DFT results

crystal & symmetry & method & distance to the next valence band [eV] \\
\hline
KLiB$_{2}$Br$_{8}$ & R$\bar{3}$ & r²SCAN+rVV10 & 0.00 \\
YAuS$_{2}$ & C2/c & r²SCAN+rVV10 & 0.03 \\
C$_{20}$H$_{38}$N$_{2}$O$_{8}$ & P$\bar{1}$ & r²SCAN+rVV10 & 0.04 \\
LiZrPdAl & F-43m & DFT (r2SCAN) & 0.37 \\
Na$_{4}$Li$_{2}$SnO$_{5}$ & I4mm & DFT (r2SCAN) & 0.30 \\
delafossite-type CuNbN$_{2}$ & - & DFT (r2SCAN) & 0.00 \\
SnO$_{2}$ (tin(IV) oxide) & Pbcn & DFT (r2SCAN) & 0.00 \\
C10H8Cl2O3 & Cc & r²SCAN+rVV10 & 0.00 \\